Calculated properties

| compound | symmetry | method | mean distance from the Ta site to its first shell of neighbours [Å] |
|---|---|---|---|
| monoclinic TaSi3C2Ge2 | Cm | DFT (PBEsol) | 2.327 |